Calculated properties

the Ti(CH3)Cl(a) → Ti(CH3)(a) + Cl(a) step on the C49-TiSi2(021) slab terminated by Si (bulk cell with a < c < b) was studied in rev-vdW-DF2, where its breaking Ti-Cl bond distance at the TS equals 3.30 angstrom, its magnitude of the imaginary vibrational wavenumber at the saddle point, slab kept rigid equals 38 cm⁻¹, its total net Bader charge of the adsorbed species in the TS geometry equals 0.14 e and its change in forward activation energy on including zero-point energy equals -0.07 eV.
a single nitrogen atom on an unsupported h-BN monolayer missing one boron atom was studied in r2SCAN+rVV10 (remark: barely checked against measurements), where its adsorption energy E_ads at the most favourable site (referenced to the free atom, positive means bound) equals 8.09 eV, its energy relative to ½ N2 (at its deepest site) equals -3.31 eV and its energy relative to an adatom on the pristine sheet (at its deepest site) equals -7.91 eV.
P at the Σ5 [001] symmetric tilt grain boundary with (310) boundary plane in fcc Rh (1.09 at/nm² of solute) was studied in RPBE (remark: the same calculation in r2SCAN missed its lab check), where its ΔE_seg of the lowest-energy segregation site vs. the most stable bulk Rh site (negative = favourable) equals -1.73 eV.
A tungsten dopant on a silicon site (W_Si) in 4H-silicon carbide (4H structure, k site of the Si sublattice, defect charge +2, 1e20 defects per cm³, phonon-carrier scattering excluded, isotropic average) was studied in r2SCAN + T-matrix and Boltzmann transport (remark: this method missed its lab check on dopants that give free carriers; the defect's scattering is probably a little low), where its κ_L (300 K, boundary MFP 20 nm) equals 24.1 W/(m·K), its κ_L (300 K, boundary MFP 100 nm) equals 47.3 W/(m·K) and its κ_L (300 K, boundary MFP 1000 nm) equals 69.8 W/(m·K).
Within PBEsol + Landauer transport, Ru at the Σ13 (431)[-111] symmetric tilt grain boundary in bcc Mo (substituting for Mo, 3.95 solute atoms per nm²) (remark: the same calculation in r2SCAN missed its lab check on pure metals' clean boundaries; may not be converged) is found to have a RA_doped − RA_clean of 0.036 fΩ m², an area-specific resistance of 0.807 fΩ m², a mean electron reflection probability of 49.7 % and a Landauer conductance divided by cross-sectional area of 0.6159 ×10¹⁵ S/m².
Within r2SCAN ΔSCF on HSE06 geometries, a Si atom (bonded to 3 O at 1.61 to 1.62 Å and 1 N at 1.69 Å; bonded to the added N; 5.2 Å into the amorphous SiO2 from the interface) at an O vacancy with added NH (charge 0; 6.3 Å into the amorphous SiO2 from the interface) in a stack of model 2 of an amorphous SiO2 film on amorphous InGaZnO4 (remark: atoms' shifts narrowly missed their lab check; one small model of the interface; the frozen core made Si's shifts 12% too large in test molecules) is found to have a Si 2p binding energy shift relative to the average inside the defect-free amorphous SiO2 of -0.41 eV.
Within rev-vdW-DF2, TiBr2* + H* → TiBr* + HBr* on γ-TiAl(110) (Al termination) (remark: this method puts whole depositions too far uphill) is found to have a reaction energy for separately adsorbed reactants and products of 2.44 eV.
Within LAK ΔSCF on r2SCAN geometries, a Ga atom (with a share of the trapped electrons; neighbours O at 1.82, 1.88 and 1.93 Å; nearest metal Ga at 2.35 Å; 4.18 Å from the defect) at interstitial H (charge -1; as a hydroxyl; nearest metals Zn at 2.3 Å, Zn at 2.4 Å, Ga at 2.4 Å, Zn at 2.7 Å and Zn at 2.9 Å) in a-InGaZnO (In:Ga:Zn = 1:3:6) (remark: not checked against measurements; a learned potential made the glass; metals trap two of the electrons, and in HSE06 such forms are almost never as stable as charge +1; without the cell's charged background, about 0.2 eV higher per unit of positive charge) is found to have a Ga 2p binding energy relative to the average for gallium in the defect-free film of -0.50 eV.